Computed values

We ran r2SCAN on neutral Rh_{Al} (next to 5 Al) in BaRhAl6 in P4/mmm (32-atom cell) and found that its mean outward displacement of first-shell atoms from the defect site is -0.134 Å and its maximum atomic displacement in the host lattice is 0.159 Å.
When Ga_{Al} in WCrFeAl in F-43m (1 in 8) is calculated with r2SCAN (remark: doubtful: the cells may be in different spin or electronic states, so their differences needn't come from the stated change), the energy of substitution is 0.40 eV.
When Ca2MgTl4Al2 in C2/m is calculated with MACE-MPA-0 (machine-learned potential), the heat of formation is -0.14 eV atom⁻¹.
We ran PBEsol on TiVS2 in P-31m and found that its V/N is 13.6 Å³ per atom.
When Zr5RuFe4 in P4/mmm is calculated with r2SCAN, the computed E_gap is 0.00 eV.
When a CaCuBi(010) slab in Pnma (4.6 Å film) is calculated with PBEsol, the work function Φ is 3.20 eV.
When Fr4SbAs5 in Cm is calculated with HSE06, the V/N is 44.7 Å³ per atom.
When an YAgS2(001) slab in P-421m (16.3 Å film) is calculated with r2SCAN, the EA is 3.42 eV.
When Sn_{Al} (site 1 of 2) in ordered In0.6Al0.4P in Cm (1 in 6) is calculated with r2SCAN, the energy of substitution is 1.89 eV.
When Sn_{As} in In6P5As in Pm (1 in 4) is calculated with HSE06, the computed widest gap in the density of states around EF is 0.710 eV and the computed highest occupied to lowest unoccupied eigenvalue gap is 0.000 eV.
We ran PBEsol on neutral Vac_{Li} in K3LiIrO4 in C2/c (36-atom cell, from the pure elements) and found that its ΔEf is 2.81 eV.
When a neutral Ca vacancy in Sr2CaAg2 in P4/mbm (30-atom cell) is calculated with r²SCAN+D4, the density of states within about 0.4 eV of the Fermi energy is 0.641 states/eV per atom.
We ran vdW-DF2 on V3Cr in C2/m and found that its V/N is 13.5 Å³ per atom.
When Ti8Pb3SiN4 in R-3m is calculated with PBEsol, the heat of formation is -1.07 eV atom⁻¹.
We ran r2SCAN on neutral Vac_{Li} (6-fold site) in Li4SrBi2 in R-3m (49-atom cell, from the pure elements) and found that its ΔEf is 1.38 eV.
When a LiLuTe2(11-20) slab in R-3m (18.9 Å film) is calculated with PBEsol, the EA is 3.89 eV.